When zinc oxide in #186 (wurtzite phase, tensile loading in the [2-1-10] direction under 4 GPa constant confining pressure, remaining stresses relaxed, stress and strain measured from the hydrostatically compressed state) is calculated with r2SCAN, the interatomic distance of the most elongated Zn-O neighbor pair at 0% strain in tension is 1.956 Å, the interatomic distance of the most elongated Zn-O neighbor pair at 1% strain in tension is 1.959 Å, the interatomic distance of the most elongated Zn-O neighbor pair at 2.5% strain in tension is 1.962 Å, the interatomic distance of the most elongated Zn-O neighbor pair at 5% strain in tension is 1.968 Å, the interatomic distance of the most elongated Zn-O neighbor pair at 7.5% strain in tension is 1.972 Å and the interatomic distance of the most elongated Zn-O neighbor pair at 10% strain in tension is 1.978 Å.